First-principles data

Crystal  Space group  System  Method  Result
WPt₇  Fm3̄m  -  r2SCAN  Voigt–Reuss–Hill shear modulus 76.65 GPa; modulus of elasticity (Hill average) 211.2 GPa; C11 361.6 GPa; C12 250.9 GPa; C44 95.35 GPa; Poisson's ratio (Hill) 0.378
Zr₃Pd₅  P4/mmm  -  PET-OMAD-S (machine-learned potential)  Voigt–Reuss–Hill shear modulus 40.31 GPa; modulus of elasticity (Hill average) 110.9 GPa; C11 173.8 GPa; C12 154.2 GPa; C13 110.1 GPa; C33 245.0 GPa
Al5C3N  P63mc  -  PBEsol  Voigt–Reuss–Hill shear modulus 112.9 GPa; modulus of elasticity (Hill average) 277.4 GPa; C11 334.8 GPa; C12 120.6 GPa; C13 61.33 GPa
Ba₃Sc₂HfO₉  P3̄m1  -  SevenNet-0 (machine-learned potential)  Voigt–Reuss–Hill shear modulus 61.62 GPa; modulus of elasticity (Hill average) 158.3 GPa; C11 200.4 GPa; C12 78.62 GPa; C13 87.15 GPa; C33 195.6 GPa
Fe₃Co₂Ni  P3̄m1  -  EAM (force field)  Voigt–Reuss–Hill shear modulus 59.22 GPa; modulus of elasticity (Hill average) 158.9 GPa; C11 294.2 GPa; C12 120.9 GPa; C13 86.84 GPa; C33 330.0 GPa
Hf₂PtNiSi₂  R3m  fixed Ti₂PtNiSi₂ cell  PET-OMat-S (machine-learned potential)  Voigt–Reuss–Hill shear modulus 97.54 GPa; modulus of elasticity (Hill average) 257.9 GPa; C11 366.1 GPa; C12 186.8 GPa; C13 172.1 GPa; C33 382.3 GPa
Ta₃PdPt₂  P4/mmm  -  MACE-MPA-0 (machine-learned potential)  Voigt–Reuss–Hill shear modulus 94.54 GPa; modulus of elasticity (Hill average) 251.7 GPa; C11 382.4 GPa; C12 175.1 GPa; C13 174.6 GPa; C33 427.6 GPa
FeCo₄Ni₂  R3m  -  SevenNet-0 (machine-learned potential)  Voigt–Reuss–Hill shear modulus 65.74 GPa; modulus of elasticity (Hill average) 179.5 GPa; C11 334.3 GPa; C12 173.9 GPa; C13 147.4 GPa; C33 399.9 GPa
HfNi3Si4  Pm  -  PET-OMat-S (machine-learned potential)  Voigt–Reuss–Hill shear modulus 44.74 GPa; modulus of elasticity (Hill average) 121.9 GPa; Poisson's ratio (Hill) 0.363; longitudinal wave speed cL in a polycrystal 5.449 km/s; transverse elastic wave velocity in the polycrystal 2.529 km/s; elastic Debye temperature θD 353.1 K
Ca₂Ni₃As  R3̄m  -  PET-OMat-S (machine-learned potential)  Voigt–Reuss–Hill shear modulus 36.57 GPa; modulus of elasticity (Hill average) 95.77 GPa; C11 152.7 GPa; C12 50.21 GPa; C13 55.51 GPa; C33 127.5 GPa
Fe₅PtPdNi  Immm  -  MACE-MPA-0 (machine-learned potential)  Voigt–Reuss–Hill shear modulus 59.76 GPa; modulus of elasticity (Hill average) 159.9 GPa; maximum zone-centre phonon frequency ω_max of the modelled cell 214.1 1/cm; relative energy vs. Amm2 ordering -0.104 meV/atom; Poisson's ratio (Hill) 0.338; longitudinal wave speed cL in a polycrystal 4.878 km/s
VS  I4₁md  fixed NbS cell  MACE-MPA-0 (machine-learned potential)  Voigt–Reuss–Hill shear modulus 38.61 GPa; modulus of elasticity (Hill average) 82.82 GPa; C11 106.2 GPa; C12 -4.44 GPa; C13 -0.28 GPa; C33 88.89 GPa
Sr₃Sc₂O₅Te  P4/mmm  -  PBEsol  Voigt–Reuss–Hill shear modulus 47.92 GPa; modulus of elasticity (Hill average) 121.8 GPa; C11 174.9 GPa; C12 97.87 GPa; C13 46.46 GPa
NiCu₇  I4/mmm  -  GFN1-xTB (tight binding)  Voigt–Reuss–Hill shear modulus 18.71 GPa; modulus of elasticity (Hill average) 51.79 GPa; C11 88.77 GPa; C12 69.72 GPa; C13 65.75 GPa; C33 88.75 GPa
PdSi₂  C2/m  -  PET-OMat-S (machine-learned potential)  Voigt–Reuss–Hill shear modulus 42.04 GPa; modulus of elasticity (Hill average) 113.2 GPa; Poisson's ratio (Hill) 0.346; longitudinal wave speed cL in a polycrystal 5.611 km/s; transverse elastic wave velocity in the polycrystal 2.725 km/s; elastic Debye temperature θD 362.6 K
ordered Hg₀.₅Zn₀.₅S  P6₃mc  fixed HgZnSe₂ cell  PET-OMat-S (machine-learned potential)  Voigt–Reuss–Hill shear modulus 19.56 GPa; modulus of elasticity (Hill average) 47.05 GPa; C11 49.97 GPa; C12 16.51 GPa; C13 8.94 GPa; C33 69.86 GPa
Rh₂CoPb  I4/mmm  -  SevenNet-l3i5 (machine-learned potential)  Voigt–Reuss–Hill shear modulus 41.70 GPa; modulus of elasticity (Hill average) 115.0 GPa; C11 205.2 GPa; C12 115.4 GPa; C13 146.8 GPa; C33 212.6 GPa
Ta₆MoW₄Rh  Imm2  -  SevenNet-l3i5 (machine-learned potential)  Voigt–Reuss–Hill shear modulus 51.61 GPa; modulus of elasticity (Hill average) 144.6 GPa; Poisson's ratio (Hill) 0.401; longitudinal wave speed cL in a polycrystal 4.339 km/s; transverse elastic wave velocity in the polycrystal 1.767 km/s; elastic Debye temperature θD 232.1 K
Fe₃Ge  Fm3̄m  -  MACE-MPA-0 (machine-learned potential)  Voigt–Reuss–Hill shear modulus 70.80 GPa; modulus of elasticity (Hill average) 188.6 GPa; C11 230.6 GPa; C12 164.8 GPa; C44 117.5 GPa; Poisson's ratio (Hill) 0.332
BaLa₃Te₄  Cmmm  -  PET-MAD-S 1.6 (machine-learned potential)  Voigt–Reuss–Hill shear modulus 17.30 GPa; modulus of elasticity (Hill average) 46.34 GPa; Poisson's ratio (Hill) 0.339; longitudinal wave speed cL in a polycrystal 3.390 km/s; transverse elastic wave velocity in the polycrystal 1.673 km/s; elastic Debye temperature θD 169.8 K
Al₂Si₂O₇  P2₁/c  -  MACE-MPA-0 (machine-learned potential)  Voigt–Reuss–Hill shear modulus 80.32 GPa; modulus of elasticity (Hill average) 201.0 GPa; Poisson's ratio (Hill) 0.251; longitudinal wave speed cL in a polycrystal 8.812 km/s; transverse elastic wave velocity in the polycrystal 5.080 km/s; elastic Debye temperature θD 760.3 K
Sr₂Pd₂TeSeO₁₂  C2  -  MACE-MPA-0 (machine-learned potential)  Voigt–Reuss–Hill shear modulus 39.10 GPa; modulus of elasticity (Hill average) 102.3 GPa; Poisson's ratio (Hill) 0.308; longitudinal wave speed cL in a polycrystal 5.258 km/s; transverse elastic wave velocity in the polycrystal 2.769 km/s; elastic Debye temperature θD 380.4 K
ZrV3  P4/nmm  -  SevenNet-l3i5 (machine-learned potential)  Voigt–Reuss–Hill shear modulus 25.75 GPa; modulus of elasticity (Hill average) 72.85 GPa; C11 212.1 GPa; C12 117.5 GPa; C13 114.9 GPa; C33 172.3 GPa
RbVN₂  Fd3̄m  -  LDA  Voigt–Reuss–Hill shear modulus 34.86 GPa; modulus of elasticity (Hill average) 95.11 GPa; C11 146.2 GPa; C12 102.2 GPa; C44 47.45 GPa